Computed values

| Compound | Case | Theory | Remark | Tension-positive in-plane stress of the strain-matched bulk in the direction of the 5.08 Å cell edge [GPa] | Tension-positive in-plane stress of the strain-matched bulk at right angles to the 5.08 Å cell edge [GPa] | Absolute off-diagonal in-plane stress σxy of the equally strained bulk crystal (x ∥ 5.08 Å lattice vector) [GPa] | Surface stress f along the 5.08 Å cell axis (f > 0 for tension) [N/m] | Surface stress τ transverse to the 5.08 Å unit-cell edge (τ > 0 tensile) [N/m] | Magnitude of the surface shear stress along the 5.08 Å cell edge [N/m] |
|---|---|---|---|---|---|---|---|---|---|
| slab model of the monoclinic ZrO2 (-101) surface (P21/c, free-standing, 8 cation layers) | -3% in-plane biaxial strain, unpassivated | r2SCAN+rVV10 | not checked against measurements | -7.37 | -10.80 | 0.05 | 0.93 | 5.66 | 0.01 |
| a free-standing (11-20) film of 10 cation layers cut from wurtzite (P63mc) GaN | at -2% biaxial strain, bare | r2SCAN+rVV10 | not checked against measurements | -8.76 | -7.40 | 0.00 | -0.07 | 0.20 | 0.00 |